Simulation summary

crystal, system, method, remark, initial-state contribution to the O 1s binding energy shift from the average over O atoms in the defect-free film [eV], "O 1s binding energy shift in the initial-state approximation, relative to the same atom without the defect [eV]"
amorphous InGaZnO4 of low density (5.24 g/cm³), "O atom (bonded to 2 In, 1 Ga and 1 Zn; 2.61 Å from the defect) at interstitial H (charge -1; as H on metal; nearest metals In at 1.8 Å, Zn at 2.7 Å, Zn at 2.7 Å, Ga at 2.9 Å and Ga at 3.3 Å)", r²SCAN, "not checked against measurements; a learned potential made the glass; usually not the lowest form at this charge; without the cell's charged background, about 0.2 eV higher per unit of positive charge; with the core hole its sign may differ", 0.54, -0.08